Simulation summary

In the lab, MgTe (P63mc) shows a band gap of 3.49 eV (β, wurtzite, direct).
Q: What does B3LYP give for wurtzite MgTe (P63mc) (on the r2SCAN+rVV10 structure)?
A: The calculated bandgap is 3.8 eV.

Q: What does G0W0 from r²SCAN+U give for hexagonal BaMnO3 (P63mc) (DFT+U geometry obtained with the r2SCAN functional)?
A: The calculated bandgap is 4.2 eV.